DFT results

According to r2SCAN, La2PdZn3Ga4 (P-4m2) has a bulk modulus B0 of 85 GPa.
At the r2SCAN level, Cu3Ag (P4/mmm) shows a bulk modulus B0 of 142 GPa.